DFT results

[r2SCAN] MgAl2Te4 (I-4), temperature: 300, carriers: electrons, doping: 19: AMSET n-type PF_best/PF_worst at 300 K and the optimal doping for the best axis = 1.1, peak dimensionless figure of merit for electron carriers at 300 K with an assumed phonon thermal conductivity κph = 0.30, conduction-band deformation potential = 1.6 eV, optical dielectric constant (AMSET input) = 6.3